Simulation summary

ordered Ba0.75Sr0.1875Ca0.0625TiO3 (I4mm) / r2SCANh / volume 12.6 Å³/atom